Computed values

tetragonal Ni5SnSb [P4/mmm, No. 123] | PBEsol | N(E) within ~0.2 eV of EF 0.522 states/eV per atom | Voigt–Reuss–Hill shear modulus 52.88 GPa | isotropic Young's modulus in the Voigt–Reuss–Hill (VRH) scheme 143.4 GPa | elastic stiffness constant C11 199.8 GPa | elastic stiffness constant C12 141.9 GPa | elastic stiffness constant C13 148.5 GPa
tetragonal LaInO [P4/nmm, No. 129] | WC (remark: doubtful) | N(E) within ~0.2 eV of EF 0.486 states/eV per atom
trigonal Sn3Se4Te2 [P-3m1, No. 164] | r²SCAN+D3(BJ) | N(E) within ~0.2 eV of EF 0.151 states/eV per atom
hexagonal W2Mo3N5 [P-6m2, No. 187] | PBEsol | N(E) within ~0.2 eV of EF 0.559 states/eV per atom
tetragonal ScZrRuRh [P4mm, No. 99] | r²SCAN+rVV10 (remark: doubtful) | N(E) within ~0.2 eV of EF 0.332 states/eV per atom | avg. Fermi velocity vF 3.329 10⁵ m/s | intraband plasma energy for polarisation parallel to the c axis 2.999 eV
tetragonal PdPtSn4 [P4/mmm, No. 123] | WC | N(E) within ~0.2 eV of EF 0.379 states/eV per atom
NbZrAg [I4mm], on the lattice of HfZrAg | WC | N(E) within ~0.2 eV of EF 1.486 states/eV per atom | avg. Fermi velocity vF 2.415 10⁵ m/s
monoclinic Sc5Au [C2/m, No. 12] | PBEsol (remark: doubtful: the average over energy may be far from the value at the Fermi level itself, and can even change the other way) | N(E) within ~0.2 eV of EF 1.356 states/eV per atom
orthorhombic CdSnS2 [Amm2, No. 38] | LDA | N(E) within ~0.2 eV of EF 0.261 states/eV per atom | avg. Fermi velocity vF 4.883 10⁵ m/s
PtZrSe3Te [P3m1], on the lattice of HfZrSe3Te | LDA | N(E) within ~0.2 eV of EF 0.179 states/eV per atom
tetragonal YSc2Au3 [P4/mmm, No. 123] | rev-vdW-DF2 | N(E) within ~0.2 eV of EF 0.736 states/eV per atom
tetragonal Ag3Au2Zn [P4/mmm, No. 123] | BLYP | N(E) within ~0.2 eV of EF 0.308 states/eV per atom
tetragonal Sc4Zr2Bi2ON [I4/mmm, No. 139] | HSE06 | N(E) within ~0.2 eV of EF 0.412 states/eV per atom
orthorhombic Ni2AuIn3 [Cmmm, No. 65] | HISS | N(E) within ~0.2 eV of EF 0.346 states/eV per atom
tetragonal SrFeCoSi2 [I-4m2, No. 119] | r2SCAN | N(E) within ~0.2 eV of EF 0.572 states/eV per atom
CaSc3 [P-6m2] | r²SCAN-L | N(E) within ~0.2 eV of EF 1.840 states/eV per atom | avg. Fermi velocity vF 1.181 10⁵ m/s